At the DD-RSH-CAM level, O on Te's site in trigonal Te in P3121 shows a nearest-neighbor O-Te distance (charge state 0) of 2.00 Å, an oxygen displacement from the lattice site in the 0 charge state of 1.04 Å, a nearest-neighbor O-Te distance (charge state -2) of 1.89 Å and an oxygen displacement from the lattice site in the -2 charge state of 1.21 Å.